formula  case  functional  remark  result
F-terminated Si(100)-(2×1) (one F per dimer atom)  one impact of a neutral 50 eV Ar atom, incident along the normal, aimed at a point 0.1 Å from the highest Si atom, on a line that passes 0.59 Å from F 1.5 Å above the top and 0.10 Å from Si at the top, slab at 0 K, depths below the host's highest atom, negative above it  r²SCAN molecular dynamics  one trajectory, not a mean  gain in potential energy (at 245.9 fs) 27.71 eV; gain in potential energy (at 453.7 fs) 17.94 eV
(001) face of monoclinic HfO$_2$, reconstructed while bare and then modified by replacing O with 2 Cl at 0.9 per nm²  recoil ejection of HfCl from the surface, kick along the outward normal to the group HfCl as a whole, which has 4 Hf-O bonds to the surface and whose Hf lies 1.77 Å below the highest atom, 1.06 nm² cell at 0 K, one trajectory after a recoil of 20.65 eV  r²SCAN molecular dynamics  may be off, as the trajectory didn't conserve energy well  gain in potential energy (at 13.51 fs) 1.78 eV; gain in potential energy (at 26.5 fs) 3.71 eV; gain in potential energy (at 39.99 fs) 5.68 eV; gain in potential energy (at 53.78 fs) 7.91 eV; gain in potential energy (at 73.38 fs) 9.97 eV; gain in potential energy (at 93.4 fs) 10.90 eV
free monolayer of h-BN  one impact of a neutral 25 eV Ne atom, incident along the normal, on a line that passes 0.71 Å from B at the top and 0.73 Å from N at the top, slab at 0 K, depths below the host's highest atom, negative above it  r²SCAN molecular dynamics  one trajectory, not a mean  gain in potential energy (at 94 fs) 12.31 eV; gain in potential energy (at 174.8 fs) 10.51 eV